Computed values

1. Zn₄O₃S (I4̄2m): r2SCAN effective LO phonon energy ħω_LO 61 meV
2. InSe3 (P1): r2SCAN+rVV10 and r2SCAN effective LO phonon energy ħω_LO 15 meV
3. tetragonal scheelite BiVO₄: r2SCAN effective LO phonon energy ħω_LO 51 meV
4. CoSi₃P₃ (P2₁): r2SCAN effective LO phonon energy ħω_LO 46 meV